Simulation summary

At the r2SCAN level, Zr2Ir3Si5 (space group Ibam) shows a bulk modulus of 200 GPa.
According to r2SCAN, PaSbO5 (space group C2/c) has a bulk modulus of 193 GPa.